DFT results

Calculations on the ligand transfer F* + Al(C2H5)3 → C2H5* + AlF(C2H5)2, which hands C2H5 to a top Al atom (originally bonded to 5 F) on α-AlF3(01-12) at its fivefold site (1.92 nm² cell) with r2SCAN+rVV10 (remark: the product has a lower form) yield a r(C–Al) for the newly formed bond, product of 1.98 Å.